First-principles data

PBEsol on r²SCAN geometries gives scandium diffusion via vacancies in vanadium aluminum carbide (P63/mmc) (substitutional on the Al site, paired with V_Al) (remark: the same calculation in r2SCAN missed its lab check; an upper bound; diffusion in real samples may be far faster) an activation energy of diffusion with equilibrium vacancies (against bulk Al) of 3.82 eV.

optB86b-vdW on r²SCAN geometries gives bismuth diffusion via vacancies in niobium disilicide (P6222) (at a Si lattice site with a paired Si vacancy, rich limits bounded by the pure elements or by spontaneously forming vacancies, no competing compounds included) (remark: the same calculation in r2SCAN missed its lab check; diffusion in real samples may be far faster) an activation energy of diffusion with equilibrium vacancies (Nb-rich) of 2.03 eV and an activation energy of diffusion with equilibrium vacancies (Si-rich) of 2.83 eV.

RPBE on r²SCAN geometries gives yttrium diffusion via vacancies in titanium carbide (Fm-3m) (at a Ti lattice site with a paired Ti vacancy, rich limits bounded by the pure elements or by spontaneously forming vacancies, no competing compounds included) (remark: the same calculation in r2SCAN missed its lab check; an upper bound; a lower path may be missing; diffusion in real samples may be far faster) an activation energy of diffusion with equilibrium vacancies (Ti-rich) of 8.32 eV and an activation energy of diffusion with equilibrium vacancies (C-rich) of 7.82 eV.

RPBE on r²SCAN geometries gives ruthenium diffusion via vacancies in hafnium carbide (Fm-3m) (at a C lattice site with a paired C vacancy, rich limits bounded by the pure elements or by spontaneously forming vacancies, no competing compounds included) (remark: the same calculation in r2SCAN missed its lab check; diffusion in real samples may be far faster) an activation energy of diffusion with equilibrium vacancies (Hf-rich) of 1.96 eV and an activation energy of diffusion with equilibrium vacancies (C-rich) of 3.08 eV.